First-principles data

HSE06 ΔSCF on r²SCAN+rVV10 geometries gives a C atom (in C3H9Si; bonded to 3 H and Si; C-Si 1.88 Å) of reacted SiHMe3 (split into C3H9Si (on Hf and O) and H (on Hf)) on bare m-HfO₂(001) surface (coverage = 0.95/nm2) (remark: not checked against measurements; the surface is metastable, as it has a lower form; other products may be lower) a core-level C 1s binding-energy shift (relative to C bonded to 3 H and Si in gaseous SiHMe3) of 0.07 eV.
r²SCAN ΔSCF on r²SCAN+rVV10 geometries predicts that a C atom (bonded to H and 2 C) of intact adsorbed RuCp2 on clean β-Si₃N₄(0001) surface (coverage = 0.67/nm2) (remark: not checked against measurements; the surface is metastable, as it has a lower form; partly dissociated, with a bond stretched by over 18%; less sure, as electrons probably drifted into a level that the hole pulls down) has a core-level C 1s binding-energy shift (relative to C bonded to H, 2 C and Ru in gaseous RuCp2) of -0.16 eV and a final-state (screening) part of the C 1s shift (relative to C bonded to H, 2 C and Ru in gaseous RuCp2) of -2.01 eV.
r²SCAN ΔSCF on r²SCAN+rVV10 geometries gives a C atom (bonded to 3 C and Ru; one of 3 alike) of intact adsorbed (2,4-dimethylpentadienyl)(ethylcyclopentadienyl)ruthenium on dehydrated amorphous SiO₂ with strained, exposed Si sites and 1.4 free OH/nm² (coverage = 0.69/nm2) (remark: not checked against measurements; one small patch, and a learned potential made the glass; the surface is metastable, as it has a lower form) a core-level C 1s binding-energy shift (relative to C bonded to 3 C and Ru in gaseous Ru(EtCp)(dmpd), a mean over 3 such atoms) of 1.76 eV, an initial-state part of the C 1s shift (relative to C bonded to 3 C and Ru in gaseous Ru(EtCp)(dmpd), a mean over 3 such atoms) of 2.41 eV and a final-state (screening) part of the C 1s shift (relative to C bonded to 3 C and Ru in gaseous Ru(EtCp)(dmpd), a mean over 3 such atoms) of -0.65 eV.
PBEsol ΔSCF on r²SCAN+rVV10 geometries predicts that a C atom (in C7H9Ru; bonded to H, 2 C and Ru; one of 4 alike) of the adsorbed product of the step O-H* + Ru(EtCp)2 → O-Ru(EtCp)* + EtCpH on hydroxylated α-Al2O3(0001), with 15.3 bridging OH per nm² (coverage 0.73 per nm²) (remark: not checked against measurements; the product may have lower forms) has a core-level C 1s binding-energy shift (relative to C bonded to H, 2 C and Ru in gaseous Ru(EtCp)2, the lower in binding energy of 2 such) of -1.39 eV.